Calculated properties

LAK on r2SCAN geometries gives a Zn atom (bonded to 4 O; 3.65 Å from the defect) at an O vacancy (charge 0; the missing O was bonded to 2 Ga and 2 Zn; nearest metals Ga at 1.5 Å, Zn at 1.5 Å, Ga at 1.9 Å, Zn at 2.9 Å and Ga at 3.5 Å) in non-crystalline Ga-Zn oxide of metal composition Ga:Zn = 1:2 (remark: such values missed their lab check; a learned potential made the glass) a nuclear quadrupole coupling constant C_Q of ⁶⁷Zn of -24.7 MHz.
LAK on r2SCAN geometries predicts that a Zn atom (bonded to 3 O; 3.90 Å from the defect) at interstitial H (charge +1; as a hydroxyl; nearest metals Zn at 2.2 Å, Zn at 2.4 Å, Zn at 2.4 Å, Zn at 2.7 Å and In at 2.7 Å) in non-crystalline In-Zn oxide of metal composition In:Zn = 1:5 (remark: such values missed their lab check; a learned potential made the glass; includes a lasting rearrangement of the glass) has a nuclear quadrupole coupling constant C_Q of ⁶⁷Zn of 52.6 MHz.
HSE06 on r2SCAN geometries gives a Zn atom (bonded to 4 O at 1.89 to 2.03 Å) in amorphous In-Ga-Zn-O (In:Ga:Zn = 1:3:6) (pristine, quenched model 7) (remark: such values missed their lab check; a learned potential made the glass) a nuclear quadrupole coupling constant C_Q of ⁶⁷Zn of -19.8 MHz.
HSE06 on r2SCAN geometries gives a Zn atom (bonded to 4 O at 1.94 to 2.02 Å) in non-crystalline In-Zn oxide of metal composition In:Zn = 1:3 (pristine, quenched model 5) (remark: such values missed their lab check; a learned potential made the glass) a nuclear quadrupole coupling constant C_Q of ⁶⁷Zn of 14.4 MHz.
HSE06 on r2SCAN geometries predicts that a Zn atom (bonded to 4 O; 3.89 Å from the defect) at an O vacancy (charge +2; the missing O was bonded to 2 Ga and 2 Zn; nearest metals Ga at 2.1 Å, Zn at 2.2 Å, Zn at 2.4 Å, Ga at 2.4 Å and Zn at 3.2 Å) in amorphous In-Ga-Zn-O (In:Ga:Zn = 2:1:3) (remark: such values missed their lab check; a learned potential made the glass) has a nuclear quadrupole coupling constant C_Q of ⁶⁷Zn of 21.1 MHz.
r2SCAN meta-GGA predicts that a Zn atom (bonded to 4 O; 3.22 Å from the defect) at an O vacancy with one H 3.9 Å away (charge -1; as H on metal; the missing O was bonded to 1 In and 3 Zn; the metals nearest to the vacant site are In at 1.7 Å, Zn at 1.8 Å, In at 2.4 Å, In at 2.5 Å and Zn at 3.2 Å) in non-crystalline In-Zn oxide of metal composition In:Zn = 1:2 (remark: such values missed their lab check; a learned potential made the glass; it may ionize in a larger cell; metals trap two of the electrons, and in HSE06 such forms are almost never as stable as charge +1; includes a lasting rearrangement of the glass) has a nuclear quadrupole coupling constant C_Q of ⁶⁷Zn of 17.2 MHz and a quadrupole asymmetry parameter η of 0.22.
HSE06 on r2SCAN geometries gives a Zn atom (with a share of the trapped electrons; neighbours O at 1.89 and 1.93 Å; nearest metal Ga at 2.45 Å; 1.57 Å from the defect) at an O vacancy (charge 0; the missing O was bonded to 1 Ga and 2 Zn; nearest metals Zn at 1.6 Å, Zn at 1.6 Å, Ga at 1.6 Å, Zn at 3.2 Å and Zn at 3.4 Å) in amorphous Ga-Zn oxide (Ga:Zn = 1:5) (remark: such values missed their lab check; a learned potential made the glass) a nuclear quadrupole coupling constant C_Q of ⁶⁷Zn of 36.4 MHz and a quadrupole asymmetry parameter η of 0.29.
r2SCAN meta-GGA predicts that a Zn atom (bonded to 4 O at 1.94 to 2.08 Å) in amorphous In-Ga-Zn oxide (In:Ga:Zn = 1:1:4) (defect-free, quenched sample 5) (remark: such values missed their lab check; a learned potential made the glass) has a nuclear quadrupole coupling constant C_Q of ⁶⁷Zn of 36.1 MHz and a quadrupole asymmetry parameter η of 0.14.
HSE06 on r2SCAN geometries gives a Zn atom (bonded to 4 O; to 3 O without the defect; 2.19 Å from the defect) at interstitial H (charge -1; as a hydroxyl; nearest metals Zn at 2.2 Å, Zn at 2.3 Å, Ga at 2.4 Å, Ga at 2.5 Å and Zn at 2.6 Å) in non-crystalline Ga-Zn oxide of metal composition Ga:Zn = 1:1 (remark: such values missed their lab check; a learned potential made the glass; metals trap two of the electrons; includes a lasting rearrangement of the glass; the sign means little, as η is near 1) a nuclear quadrupole coupling constant C_Q of ⁶⁷Zn of 11.9 MHz.
LAK on r2SCAN geometries predicts that a Zn atom (bonded to 4 O; 3.91 Å from the defect) at an O vacancy holding two H (charge +2; as one H on metal and a hydroxyl; the missing O was bonded to 1 In, 1 Ga and 2 Zn; nearest metals Zn at 1.9 Å, Zn at 2.0 Å, Ga at 2.2 Å, In at 2.4 Å and Ga at 3.5 Å) in amorphous In-Ga-Zn-O (In:Ga:Zn = 1:4:1) (remark: such values missed their lab check; a learned potential made the glass; the structure isn't a minimum in HSE06) has a nuclear quadrupole coupling constant C_Q of ⁶⁷Zn of -26.5 MHz.
LAK on r2SCAN geometries gives a Zn atom (bonded to 4 O; 3.93 Å from the defect) at an O vacancy holding one H (charge +1; as H on metal; the missing O was bonded to 3 Ga; nearest metals Ga at 1.6 Å, Ga at 2.7 Å, Ga at 3.2 Å, Ga at 3.4 Å and Zn at 3.4 Å) in amorphous Ga-Zn oxide (Ga:Zn = 2:1) (remark: such values missed their lab check; a learned potential made the glass) a nuclear quadrupole coupling constant C_Q of ⁶⁷Zn of 19.2 MHz.
HSE06 on r2SCAN geometries gives a Zn atom (with a share of the trapped electrons; neighbours O at 1.92, 2.07 and 2.34 Å; nearest metal In at 2.53 Å; 4.04 Å from the defect) at interstitial H (charge -1; as a hydroxyl; nearest metals Zn at 2.3 Å, Zn at 2.4 Å, Ga at 2.6 Å, Zn at 2.8 Å and Ga at 3.1 Å) in amorphous In-Ga-Zn-O (In:Ga:Zn = 1:2:1) (remark: such values missed their lab check; a learned potential made the glass; metals trap two of the electrons, and in HSE06 such forms are almost never as stable as charge +1) a nuclear quadrupole coupling constant C_Q of ⁶⁷Zn of 30.6 MHz and a quadrupole asymmetry parameter η of 0.88.
LAK on r2SCAN geometries predicts that a Zn atom (bonded to 4 O; 4.00 Å from the defect) at an O vacancy holding two H (charge 0; as two H on metals; the missing O was bonded to 1 Ga and 2 Zn; nearest metals Ga at 1.9 Å, Zn at 1.9 Å, Zn at 2.1 Å, Zn at 3.1 Å and Ga at 3.3 Å) in amorphous In-Ga-Zn-O (In:Ga:Zn = 1:1:2) (remark: such values missed their lab check; a learned potential made the glass) has a nuclear quadrupole coupling constant C_Q of ⁶⁷Zn of 38.4 MHz.
HSE06 on r2SCAN geometries gives a Zn atom (bonded to 4 O at 2.00 to 2.02 Å) in non-crystalline In-Zn oxide of metal composition In:Zn = 2:1 (pristine, quenched model 8) (remark: such values missed their lab check; a learned potential made the glass) a nuclear quadrupole coupling constant C_Q of ⁶⁷Zn of 11.2 MHz.
HSE06 on r2SCAN geometries predicts that a Zn atom (bonded to 4 O at 1.89 to 2.14 Å) in amorphous In-Ga-Zn-O (In:Ga:Zn = 5:1:6) (pristine, quenched model 6) (remark: such values missed their lab check; a learned potential made the glass) has a nuclear quadrupole coupling constant C_Q of ⁶⁷Zn of -28.1 MHz.
r2SCAN meta-GGA gives a Zn atom (with a share of the trapped electrons; neighbours O at 1.90, 1.96 and 2.00 Å; nearest metal Ga at 2.53 Å; 1.83 Å from the defect) at an O vacancy with one H 2.1 Å away (charge -1; as H on metal; the missing O was bonded to 1 Ga and 3 Zn; the metals nearest to the vacant site are Ga at 1.7 Å, Zn at 1.8 Å, Zn at 2.0 Å, Zn at 2.6 Å and Zn at 2.7 Å) in melt-quenched amorphous InGaZnO4 (quench rate 270 K/ps) (remark: such values missed their lab check; a learned potential made the glass; it may ionize in a larger cell; metals trap two of the electrons, and in HSE06 such forms are almost never as stable as charge +1; includes a lasting rearrangement of the glass) a nuclear quadrupole coupling constant C_Q of ⁶⁷Zn of 22.1 MHz and a quadrupole asymmetry parameter η of 0.74.
r2SCAN meta-GGA predicts that a Zn atom (bonded to 4 O; 3.70 Å from the defect) at an O vacancy holding two H (charge 0; as two H on metals; the missing O was bonded to 1 In, 1 Ga and 1 Zn; nearest metals Ga at 1.7 Å, Zn at 2.1 Å, In at 2.2 Å, Zn at 3.4 Å and Ga at 3.5 Å) in amorphous In-Ga-Zn-O (In:Ga:Zn = 2:1:2) (remark: such values missed their lab check; a learned potential made the glass) has a nuclear quadrupole coupling constant C_Q of ⁶⁷Zn of 20.1 MHz and a quadrupole asymmetry parameter η of 0.57.
HSE06 on r2SCAN geometries predicts that a Zn atom (neighbours O at 1.93, 2.03, 2.31 and 2.31 Å; H at 1.61 Å; nearest metal In at 3.16 Å; 1.61 Å from the defect) at an O vacancy with one H 3.5 Å away (charge -1; as H on metal; the missing O was bonded to 3 In and 1 Zn; the metals nearest to the vacant site are In at 1.9 Å, In at 2.2 Å, In at 2.2 Å, In at 2.4 Å and Zn at 2.9 Å) in amorphous In-Ga-Zn-O (In:Ga:Zn = 4:2:3) (remark: such values missed their lab check; a learned potential made the glass; it may ionize in a larger cell; metals trap two of the electrons, and in HSE06 such forms are almost never as stable as charge +1) has a nuclear quadrupole coupling constant C_Q of ⁶⁷Zn of 26.4 MHz and a quadrupole asymmetry parameter η of 0.23.
HSE06 on r2SCAN geometries predicts that a Zn atom (bonded to 4 O; 3.45 Å from the defect) at an O vacancy holding one H (charge +1; as H on metal; the missing O was bonded to 1 In and 2 Zn; nearest metals Zn at 1.7 Å, Zn at 1.9 Å, In at 2.2 Å, Zn at 3.3 Å and Zn at 3.5 Å) in non-crystalline In-Zn oxide of metal composition In:Zn = 1:1 (remark: such values missed their lab check; a learned potential made the glass) has a nuclear quadrupole coupling constant C_Q of ⁶⁷Zn of 26.3 MHz.
LAK on r2SCAN geometries gives a Zn atom (neighbours O at 1.96, 2.04, 2.08, 2.22 and 2.26 Å; nearest metal In at 2.99 Å; 1.74 Å from the defect) at an O vacancy (charge +2; the missing O was bonded to 2 In and 1 Zn; nearest metals Zn at 1.7 Å, In at 2.5 Å, In at 2.6 Å, In at 3.4 Å and In at 3.5 Å) in amorphous In-Ga-Zn-O (In:Ga:Zn = 10:1:1) (remark: such values missed their lab check; a learned potential made the glass) a nuclear quadrupole coupling constant C_Q of ⁶⁷Zn of 22.8 MHz and a quadrupole asymmetry parameter η of 0.72.
HSE06 on r2SCAN geometries predicts that a Zn atom (bonded to 4 O; 2.66 Å from the defect) at an O vacancy (charge 0; the missing O was bonded to 1 In and 2 Ga; nearest metals In at 1.5 Å, Ga at 1.6 Å, Ga at 2.4 Å, Zn at 2.7 Å and In at 3.4 Å) in amorphous In-Ga-Zn-O (In:Ga:Zn = 3:1:1) (remark: such values missed their lab check; a learned potential made the glass) has a nuclear quadrupole coupling constant C_Q of ⁶⁷Zn of -15.8 MHz.
HSE06 on r2SCAN geometries gives a Zn atom (bonded to 4 O at 1.95 to 2.14 Å) in amorphous In-Ga-Zn-O (In:Ga:Zn = 4:1:1) (pristine, quenched model 6) (remark: such values missed their lab check; a learned potential made the glass) a nuclear quadrupole coupling constant C_Q of ⁶⁷Zn of 21.6 MHz.
LAK on r2SCAN geometries predicts that a Zn atom (bonded to 4 O; 2.28 Å from the defect) at an O vacancy (charge 0; the missing O was bonded to 2 In and 2 Zn; nearest metals Zn at 1.4 Å, In at 1.8 Å, Zn at 2.3 Å, In at 3.1 Å and Zn at 3.2 Å) in amorphous In-Ga-Zn-O (In:Ga:Zn = 1:3:2) (remark: such values missed their lab check; a learned potential made the glass) has a nuclear quadrupole coupling constant C_Q of ⁶⁷Zn of -29.0 MHz.